First-principles data

- Co(MeCp)2 adsorbed on bare Cu(111), coverage 1.14 × 10¹⁴ cm⁻², molecular state: rev-vdW-DF2 (remark: the same calculation in r2SCAN+rVV10 missed its lab check) adsorption energy (negative if bound) -1.23 eV
- GaEt3 adsorbed on TiN(111), with a full layer of O in the places of the next N, coverage 1.08 × 10¹⁴ cm⁻², molecular state: rev-vdW-DF2 (remark: not checked against measurements; an idealized termination) adsorption energy (negative if bound) -0.70 eV
- N₂ on clean β-Ga₂O₃(010), coverage 0.73 × 10¹⁴ cm⁻², molecular state: HSE06-D3//r2SCAN+rVV10 (remark: the surface is metastable, as it has a lower form) adsorption energy (negative if bound) -0.35 eV
- ZrCp(NMe2)3 adsorbed on α-cristobalite SiO2(101) with 2.4 OSiMe3 and 2.4 OH per nm², coverage 0.61 × 10¹⁴ cm⁻², molecular state: ωB97M-V//r2SCAN+rVV10 (remark: not checked against measurements; distant slab atoms move, so it may depend on the cell's size; one of several forms of this termination) adsorption energy (negative if bound) -0.90 eV
- NbBr₄/NbSi₂(101̄2) (Si-terminated): rev-vdW-DF2 (remark: this method missed its lab check) adsorption energy E_ads (negative = bound) -3.36 eV, formation energy relative to Nb(s), HBr(g) and H₂(g) -5.94 eV
- N₂ adsorbed on a clean amorphous InGaZnO₄ surface, coverage 0.86 × 10¹⁴ cm⁻², molecular state: rev-vdW-DF2//r2SCAN+rVV10 (remark: not checked against measurements; one small patch, and a learned potential made the glass) adsorption energy (negative if bound) -0.27 eV
- Mo(110) with adsorbed BBr₃: optB88-vdW//rev-vdW-DF2 (remark: the same calculation in rev-vdW-DF2 missed its lab check; some starts fell apart, so it may be short-lived) adsorption energy E_ads (negative = bound) -0.89 eV, formation energy taking HBr(g), BH₃(g) and H₂(g) as reference states -2.99 eV
- hydroxylated α-Al₂O₃(0001) (15.3 bridging OH per nm²) with adsorbed TaCl₅, coverage 0.73 × 10¹⁴ cm⁻², molecular state: rev-vdW-DF2//r2SCAN+rVV10 (remark: not checked against measurements; a bond of the surface opens) adsorption energy (negative if bound) -1.27 eV
- amorphous Si₃N₄ with 4.3 NH₂ and 4.3 NH per nm², with adsorbed Cl₂, coverage 0.86 × 10¹⁴ cm⁻², molecular state: ωB97M-V//r2SCAN+rVV10 (remark: not checked against measurements; one small patch, and a learned potential made the glass; the surface is metastable, as it has a lower form) adsorption energy (negative if bound) -0.57 eV
- NiCp2 adsorbed on Ni/Si-terminated NiSi(111) precovered with 2.6 Si per nm², periodic surface cell of 1.54 square nanometres: optB88-vdW//rev-vdW-DF2 (remark: the same calculation in rev-vdW-DF2 missed its lab check on clean surfaces) adsorption energy E_ads (negative = bound) -1.61 eV, change in E_ads with respect to the pristine surface (positive = less strongly bound) 0.30 eV
- adsorbed PtI₂ on the Si-terminated (011) facet of PtSi (axes chosen so that b < a < c): optB88-vdW//rev-vdW-DF2 (remark: the same calculation in rev-vdW-DF2 missed its lab check) adsorption energy E_ads (negative = bound) -4.50 eV, formation energy relative to Pt(s), HI(g) and H₂(g) -2.89 eV
- C₂H₂ adsorbate on a fluorinated m-HfO₂(1̄11) slab, 18.3 F atoms/nm², coverage 0.76 × 10¹⁴ cm⁻², molecular state: HSE06-D3//r2SCAN+rVV10 (remark: not checked against measurements; the surface is metastable, as it has a lower form) adsorption energy (negative if bound) -0.40 eV
- NH₃ on clean InP(110), coverage 0.68 × 10¹⁴ cm⁻², molecular state: rev-vdW-DF2//r2SCAN+rVV10 (remark: the same calculation in r2SCAN+rVV10 missed its lab check) adsorption energy (negative if bound) -1.11 eV
- BMe3 adsorbed on Si0.5Ge0.5(100)-(2×1), with one H on each dimer atom, coverage 0.82 × 10¹⁴ cm⁻², molecular state: r2SCAN+rVV10 (remark: not checked against measurements; one random arrangement of the alloy) adsorption energy (negative if bound) -0.30 eV
- W(110) with adsorbed CO₂: rev-vdW-DF2 (remark: this method missed its lab check) adsorption energy E_ads (negative = bound) -1.63 eV, formation energy taking H₂O(g), CH₄(g) and H₂(g) as reference states 0.36 eV
- atomic Cl adsorbed on Si-terminated tetragonal WSi2(112): rev-vdW-DF2 (remark: this method missed its lab check) adsorption energy E_ads (negative = bound) -3.82 eV, formation energy with HCl(g) and H₂(g) as reference states -1.54 eV
- SiMe3(OH) adsorbed on a free monolayer of MoS2, coverage 0.72 × 10¹⁴ cm⁻², molecular state: r2SCAN+rVV10 (remark: not checked against measurements) adsorption energy (negative if bound) -0.37 eV
- SiI₃OH/Mo₃Si(110) (Si-terminated): rev-vdW-DF2 (remark: this method missed its lab check) adsorption energy E_ads (negative = bound) -2.35 eV, ΔE_form (ref. H₂O(g), SiH₄(g), HI(g), H₂(g)) -5.16 eV
- bare Ge(111)-(2×2) with adatoms and rest atoms, with adsorbed TiCl₄, coverage 0.60 × 10¹⁴ cm⁻², molecular state: rev-vdW-DF2//r2SCAN+rVV10 (remark: the same calculation in r2SCAN+rVV10 missed its lab check; at best metastable, as a reacted form is lower in r2SCAN+rVV10) adsorption energy (negative if bound) -0.66 eV
- Ru(EtCp)(dmpd) adsorbed on Ru(0001) precovered with 1.3 dmpd per nm², 1.59 nm² cell, dmpd: 2,4-dimethylpentadienyl: RPBE//rev-vdW-DF2 (remark: the same calculation in rev-vdW-DF2 missed its lab check on clean surfaces) adsorption energy E_ads (negative = bound) 0.93 eV
- dicobalt hexacarbonyl tert-butylacetylene adsorbed on bare bixbyite Y2O3(111), coverage 0.52 × 10¹⁴ cm⁻², molecular state: HSE06-D3//r2SCAN+rVV10 (remark: not checked against measurements) adsorption energy (negative if bound) -3.08 eV
- HCl on the Si-terminated tetragonal MoSi₂(112) surface at an initial Cl coverage of 8.1 atoms/nm², periodic surface cell of 1.24 square nanometres: r2SCAN+rVV10//rev-vdW-DF2 (remark: the same calculation in rev-vdW-DF2 missed its lab check on clean surfaces; the surface itself rearranges; the layer rearranges into a lower form than its reference; may include a further rebuilding of the surface) adsorption energy E_ads (negative = bound) -0.20 eV, change in E_ads with respect to the pristine surface (positive = less strongly bound) 0.09 eV
- SiH₂Cl₂ on clean NiAl(110), coverage 1.08 × 10¹⁴ cm⁻², molecular state: r2SCAN+rVV10 (remark: this method missed its lab check; partly dissociated, with a bond stretched by over 18%) adsorption energy (negative if bound) -1.31 eV
- SiMe3(OMe) adsorbed on bare Si(100), with buckled dimers (p(2×2)), coverage 0.85 per nm², intact: r2SCAN+rVV10 (remark: this method missed its lab check; at best metastable, as a reacted form is lower in r2SCAN+rVV10) adsorption energy (negative if bound) -1.38 eV